Computed values

compound; symmetry; method; result; experiment
SnTe5Tl2; I4/mcm; DFT-HSE06; calculated bandgap energy 0.4 eV; SnTe5Tl2 (phase not stated): band gap = 0.25 eV (Seebeck curve shape)
As4CoNi3; P63/mmc; DFT-r2SCAN; volume per atom 14 Å³ per atom; -
AuI3K; P21/c; DFT-PBE; magnetic moment 0.0 μ_B/atom; -
Cs5GdO4; Cm; DFT-PBE; magnetic moment 0.7 μ_B/atom; -
FeLuNi; Imma; DFT-r2SCAN; volume per atom 15 Å³ per atom; -
O2Ti; Im-3m; DFT-PBE; heat of formation -3.0 eV atom⁻¹; O2Ti (rutile, P42/mnm): formation enthalpy = -944 kJ/mol (298 K)
Cu2Se3Si; Cc; r²SCAN+D3; magnetic moment 0.0 μ_B/atom; -
AgCsSb; Cmcm; DFT-r2SCAN; magnetic moment 0.0 μ_B/atom; -